First-principles data

Within r2SCAN, monoclinic Zn₁₀Au₃CuMg₂ in Cm is found to have a mean bond length between the Cu site and its 11 nearest neighbours of 2.683 angstrom.

Within HSE12s, tetragonal InCd₂AuSe₄ in I4̄2m is found to have a calculated min. direct gap of 0.710 eV.